First-principles data

We ran PBEsol on IrRuZrSc [F-43m, #216] and found that its E_f is -0.83 eV per atom.

We ran r2SCAN on the (100) surface of Zr2TiO6 [P42/mnm] (7.1 Å film) and found that its VBM depth below vacuum is 7.78 eV.

We ran r2SCAN+rVV10 on the neutral In self-interstitial in In3NiPt2La3 [P31m, #157] (vs. pure elements, 27 atoms/cell) and found that its formation energy is 2.63 eV.

We ran PET-OMat-S (machine-learned potential) on Ag3Pd3CaSr2Ba3 [C2, #5] and found that its aggregate shear-wave velocity V_S is 1.573 km/s and its Debye temperature from elastic constants is 165.7 K.

When the (010) InCuSrSe3 surface [P21/m, #11] (8.1-Å-thick slab) is calculated with HSE06, the VBM depth below vacuum is 5.73 eV.

When Mg3SSe2 [Immm, #71] is calculated with PET-OMAD-S (machine-learned potential), the E_f is -1.33 eV per atom.

We ran SG4 on ordered GaP0.8Sb0.2 [R3m, #160] and found that its calculated energy gap between occupied and unoccupied states is 0.000 eV.

We ran r2SCAN+SOC on neutral antisite Pd on the Al sublattice (13-fold site) in Al4Pd2RuLa [R-3m, #166] (vs. pure elements, 32 atoms/cell) (remark: doubtful: it includes the strain energy of another functional's geometry) and found that its formation energy is 1.39 eV.

We ran BEEF-vdW on SnCdSb2 [I-42d, #122] (remark: doubtful: it includes the strain energy of another functional's geometry) and found that its E_f is -0.02 eV per atom.

When the (11-20) surface of Ru2RhCoAl4 [R3m] (4.2 Å film) is calculated with r2SCAN+SOC, the N(E) within ~0.2 eV of E_F is 0.660 states/eV per atom, the largest local spin magnetic moment μ_spin is 1.732 μB and the maximum on-site orbital magnetic moment (absolute value) is 0.067 μB.

We ran HSEsol on ScTlGeCl6 [P312] and found that its calculated minimum vertical band gap is 4.392 eV.

We ran r2SCAN+rVV10 on the (100) NiMg4O5 surface [C2/m, #12] (8.6-Å-thick slab) and found that its net magnetization is 0.23 μB per atom.

We ran optB88-vdW on substitutional Ta on the Zr site in ZrI2Cl [Ama2, #40] (1 in every 8 substituted) (remark: doubtful) and found that its N(E) within ~0.4 eV of E_F is 0.610 states/eV per atom.

We ran r2SCAN+SOC on Sc3AsTe [P21/m, #11] and found that its E_f is -1.19 eV per atom.

When the (11-20) surface of HfNbCN [P3m1] (7.8 Å film) is calculated with MS1, the WF is 3.93 eV.

We ran PBEsol on substitutional Li on the Cd site (site 1 of 3) in Cd3SbBr3 [Pm, #6] (1 in every 12 substituted) (remark: doubtful) and found that its substitutional energy is -1.19 eV.